DFT-r2SCAN gives an O atom (bonded to 2 Ga and 1 Zn; 2.43 Å from the defect) at interstitial H (charge -1; as a hydroxyl; nearest metals Zn at 2.5 Å, Zn at 2.5 Å, Ga at 2.7 Å, In at 2.9 Å and Ga at 3.0 Å) in amorphous InGaZnO$_4$ (a-InGaZnO$_4$) (remark: not checked against measurements; a learned potential made the glass; it may ionize in a larger cell; metals trap two of the electrons, and in HSE06 such forms are almost never as stable as charge +1; without the cell's charged background, about 0.2 eV higher per unit of positive charge; with the core hole its sign may differ) a ΔE$_B$(O 1s, initial state) with respect to the pristine-film O average of -0.13 eV and a defect-induced initial-state shift in the O 1s binding energy of the same atom of 0.02 eV.